Q: What does r2SCAN give for a (100) surface slab of TaNb8 (with a thickness of about 10 Å)?
A: The DOS within ~0.2 eV of E_F is 0.862 states/eV per atom.

Task: estimate the r2SCAN result for a (010)-oriented surface of NbRu4CuAl4 (space group #38) (4.2 Å thick film).
Answer: DOS within ~0.2 eV of E_F 0.619 states/eV per atom

Task: estimate the HSE06 result for a (100)-oriented surface of Ti2RuCoSi2 (space group #31) (5.7 Å thick film).
Answer: DOS within ~0.2 eV of E_F 0.308 states/eV per atom

Task: estimate the BEEF-vdW result for a (10-10)-oriented surface of Zr6GeSb2 (space group #189) (19.5 Å thick film).
Answer: DOS within ~0.2 eV of E_F 0.701 states/eV per atom

Q: What does r2SCAN give for a (110)-oriented surface of Ir8Pd (space group #139) (11.5 Å thick film)?
A: The DOS within ~0.2 eV of E_F is 1.119 states/eV per atom.

Task: estimate the HSE06 result for a (001)-oriented surface of CoRuP2 (space group #11) (11.5 Å thick film) (remark: doubtful).
Answer: DOS within ~0.2 eV of E_F 0.157 states/eV per atom

Task: estimate the PBEsol result for a (100)-oriented surface of NiCu5 (space group #12) (3.8 Å thick film).
Answer: DOS within ~0.2 eV of E_F 0.494 states/eV per atom

Task: estimate the WC result for a (10-10)-oriented surface of HfNiAuAl (space group #164) (3.7 Å thick film).
Answer: DOS within ~0.2 eV of E_F 0.805 states/eV per atom

Task: estimate the MVS result for SnMoSe3Te (space group #6).
Answer: DOS within ~0.2 eV of E_F 0.457 states/eV per atom

Task: estimate the PBEsol result for a (11-20)-oriented surface of SrZn2In (space group #160) (4.4 Å thick film).
Answer: DOS within ~0.2 eV of E_F 0.922 states/eV per atom

Q: What does BEEF-vdW give for the (11-20) surface of Sr6Rh2Ag (space group P-31m) (14.7 Å film)?
A: The DOS within ~0.2 eV of E_F is 0.748 states/eV per atom.

Q: What does HSE06 give for the (110) surface of MgScCuZn (space group F-43m) (9.0 Å film) (remark: doubtful)?
A: The DOS within ~0.2 eV of E_F is 0.388 states/eV per atom.

Q: What does r2SCAN+SOC give for a (100)-oriented surface of BaPt2Al2 (space group #129) (4.4 Å thick film)?
A: The DOS within ~0.2 eV of E_F is 0.389 states/eV per atom.

Task: estimate the r2SCAN result for a (001) film of AuBiTe (about 10 Å thick (on the ordered crystal's own axes), with As for the outermost Bi).
Answer: DOS within ~0.2 eV of E_F 0.282 states/eV per atom

Task: estimate the WC result for the (110) surface of FeNi2 (space group I4/mmm) (3.5 Å film).
Answer: DOS within ~0.2 eV of E_F 1.096 states/eV per atom, spin polarization ratio near the Fermi energy -65.02 % and largest single-site spin moment (m_max) 3.055 Bohr magnetons

Q: What does HSE06 give for a (110)-oriented surface of Mg4AgIn5 (space group #123) (4.5 Å thick film) (remark: doubtful)?
A: The DOS within ~0.2 eV of E_F is 0.399 states/eV per atom.

Task: estimate the PBEsol result for a (010)-oriented surface of SrCa2In2Ge (space group #63) (17.5 Å thick film).
Answer: DOS within ~0.2 eV of E_F 0.447 states/eV per atom

Q: What does r2SCAN+D3(BJ) give for a (11-20)-oriented surface of ordered Hf2CSi0.5Ge0.5 (space group #187) (4.9 Å thick film)?
A: The DOS within ~0.2 eV of E_F is 0.702 states/eV per atom.

Task: estimate the r2SCAN+SOC result for a (10-10)-oriented surface of ScRhAs (space group #189) (5.7 Å thick film).
Answer: DOS within ~0.2 eV of E_F 0.543 states/eV per atom

Q: What does HSE06 give for a (100) film of Co3Pt2Ni4 (about 11 Å thick (on the ordered crystal's own axes), with Cu for the outermost Ni)?
A: The DOS within ~0.2 eV of E_F is 0.273 states/eV per atom, the spin polarization ratio near the Fermi energy is -25.63 % and the largest single-site spin moment (m_max) is 2.344 Bohr magnetons.

Task: estimate the PBEsol result for a (10-10)-oriented surface of Pd6Sn2Si (space group #189) (18.0 Å thick film).
Answer: DOS within ~0.2 eV of E_F 0.273 states/eV per atom

Task: estimate the r2SCAN-L result for a (100)-oriented surface of BaIrNiAs2 (space group #119) (10.0 Å thick film).
Answer: DOS within ~0.2 eV of E_F 0.678 states/eV per atom

Q: What does r2SCAN give for a (100) surface slab of BaZn2Sb2 (film thickness ~13 Å, plane indexed on the ordered lattice, Hg replacing the outermost Zn atoms)?
A: The DOS within ~0.2 eV of E_F is 0.374 states/eV per atom.

Q: What does LDA give for a (100)-oriented surface of Ca2CuO3 (space group #71) (6.5 Å thick film)?
A: The DOS within ~0.2 eV of E_F is 0.240 states/eV per atom.

Task: estimate the LDA result for a (11-20)-oriented surface of V2RhC (space group #194) (4.2 Å thick film).
Answer: DOS within ~0.2 eV of E_F 0.905 states/eV per atom

Q: What does HSE06 give for the (10-11) surface of Yb5Si3 (space group P63/mcm) (7.1 Å film) (remark: doubtful: the cells may differ in a second way, such as a distortion that only some of them made, so their differences needn't come from the stated change)?
A: The DOS within ~0.2 eV of E_F is 0.797 states/eV per atom.

Task: estimate the r2SCAN result for the (100) surface of MgPt5Ag2 (space group I4/mmm) (3.9 Å film).
Answer: DOS within ~0.2 eV of E_F 1.020 states/eV per atom

Task: estimate the PBEsol result for a (100)-oriented surface of orthorhombic NiGe (space group #62) (10.6 Å thick film).
Answer: DOS within ~0.2 eV of E_F 0.441 states/eV per atom

Task: estimate the PBEsol result for a (11-20) film of YNi2Ga (about 12 Å thick (on the ordered crystal's own axes), with Sn for the outermost Ga).
Answer: DOS within ~0.2 eV of E_F 0.696 states/eV per atom

Q: What does r2SCAN give for a (010)-oriented surface of Au3Sn2Bi (space group #11) (8.4 Å thick film)?
A: The DOS within ~0.2 eV of E_F is 0.398 states/eV per atom.

Q: What does PBEsol give for a (110)-oriented surface of TaNbCrRu (space group #99) (8.7 Å thick film)?
A: The DOS within ~0.2 eV of E_F is 1.063 states/eV per atom.

Task: estimate the PBEsol result for a (010)-oriented surface of Hf2Ti3Ge4 (space group #14) (10.3 Å thick film).
Answer: DOS within ~0.2 eV of E_F 0.766 states/eV per atom